Computed values

Compound & Case & Theory & Remark & In 1s binding energy shift in the initial-state approximation, relative to the In mean in the pristine film [eV] & Initial-state ΔBE(In 1s) vs. the same atom without the defect [eV] \\
\hline
amorphous In-Zn-O with In:Zn = 2:1 & In atom (bonded to 5 O; to 6 O without the defect; 2.59 Å from the defect) at an O vacancy holding two H (charge +2; as one H on metal and a hydroxyl; the missing O was bonded to 2 In and 2 Zn; nearest metals Zn at 2.2 Å, In at 2.2 Å, Zn at 2.3 Å, In at 2.6 Å and In at 2.9 Å) & r²SCAN & not checked against measurements; a learned potential made the glass; includes a lasting rearrangement of the glass; without the cell's charged background, about 0.2 eV higher per unit of positive charge; with the core hole its sign may differ & 0.09 & 0.25 \\